Compound & System & Theory & Remark & ¹¹⁵In NMR quadrupolar coupling parameter C_Q [MHz] \\
\hline
amorphous InGaZnO4 & In atom (bonded to 6 O at 2.06 to 2.33 Å), defect-free, quenched sample 8 & r²SCAN with semicore states & such values missed their lab check, which had only other elements; a learned potential made the glass & -251 \\